Simulation summary

r2SCAN+U+rVV10 gives monoclinic C4H6Mn2O6 in No. 14 an elastic stiffness C44 of 19.2 GPa, an elastic stiffness C55 of 11.0 GPa, an elastic stiffness C66 of 35.4 GPa, an elastic stiffness C15 of 7.8 GPa, an elastic stiffness C25 of 6.6 GPa and an elastic stiffness C35 of -2.7 GPa.